Formula; Space group; Case; Theory; Remark; Result
Pd7Ru; Fm-3m, cubic; Ru-site Mn, 1 in 4; r²SCAN; -; "density of states within about 0.4 eV of the Fermi level 1.491 states/eV per atom; spin polarisation near the Fermi level -5.83 %; largest spin moment on one atom 4.192 μB"
BaI2MgS2Sr; I4mm, tetragonal; -; HSE; -; bulk modulus 33 GPa
Al2O4Zn spinel; Fd-3m, cubic; Zn-site Co, 1 in 4; HSE; -; "lattice constant a 8.084 Å; mean distance from the doped site to its 4 nearest neighbours 1.956 Å; change in volume per atom 0.143 %"
BaCu6O8Sr; Immm, orthorhombic; -; HSE; doubtful; largest spin moment on one atom 0.649 μB
Ga4Hf3Mg4Rh4Zr; P-43m, cubic; -; PET-OMat-S (machine-learned potential); -; formation energy -0.53 eV/atom
hexagonal close-packed Al; -; -; r²SCAN; -; "lattice constant a 2.821 Å; lattice constant c 4.634 Å"
F4Pd; Cmce, orthorhombic; free-standing 2D crystal, 1 layer; rev-vdW-DF2; -; work function 9.26 eV
HgSSeZn; P2221, orthorhombic; -; HSE; -; "theoretical widest gap near the Fermi level 1.135 eV; theoretical gap between filled and empty levels 1.135 eV"